Computed values

## amorphous InGaZnO4 of low density (4.75 g/cm³), In atom (bonded to 5 O at 2.02 to 2.38 Å), defect-free, quenched sample 3
LAK on r2SCAN geometries results
remark: such values missed their lab check, which had only other elements; a learned potential made the glass
quadrupole coupling C_Q of ¹¹⁵In: -362 MHz

## amorphous In-Ga mixed oxide with a molar In-to-Ga ratio of 3:1, In atom (bonded to 5 O at 2.13 to 2.24 Å), melt-quench model no. 4, without defects
LAK on r2SCAN geometries results
remark: such values missed their lab check, which had only other elements; a learned potential made the glass
quadrupole coupling C_Q of ¹¹⁵In: 209 MHz

## non-crystalline In2O3, In atom (bonded to 5 O; 2.89 Å from the defect) at an O vacancy holding two H (charge 0; as two H on metals; the missing O was bonded to 4 In; nearest metals In at 2.0 Å, In at 2.1 Å, In at 2.9 Å, In at 3.2 Å and In at 3.6 Å)
HSE06 on r2SCAN geometries results
remark: such values missed their lab check, which had only other elements; a learned potential made the glass; the structure isn't a minimum in HSE06
quadrupole coupling C_Q of ¹¹⁵In: 292 MHz

## amorphous phase of In-Ga-Zn-O with 2:1:1 cation stoichiometry, In atom (with a share of the trapped electrons; neighbours O at 2.14, 2.28 and 2.31 Å; nearest metal In at 3.00 Å; 2.92 Å from the defect) at an O vacancy holding one H (charge -1; as H on metal; the missing O was bonded to 4 In; nearest metals In at 1.9 Å, In at 2.4 Å, In at 2.7 Å, In at 2.9 Å and In at 3.5 Å)
LAK on r2SCAN geometries results
remark: such values missed their lab check, which had only other elements; a learned potential made the glass; it may ionize in a larger cell; metals trap two of the electrons, and in HSE06 such forms are almost never as stable as charge +1
quadrupole coupling C_Q of ¹¹⁵In: -287 MHz
field-gradient asymmetry η: 0.82

## amorphous phase of In-Ga-Zn-O with 10:1:1 cation stoichiometry, In atom (bonded to 6 O; 2.51 Å from the defect) at interstitial H (charge +1; as a hydroxyl; nearest metals Zn at 2.2 Å, In at 2.5 Å, In at 2.6 Å, In at 2.7 Å and In at 2.9 Å)
r2SCAN meta-GGA results
remark: such values missed their lab check, which had only other elements; a learned potential made the glass
quadrupole coupling C_Q of ¹¹⁵In: 69 MHz
field-gradient asymmetry η: 0.80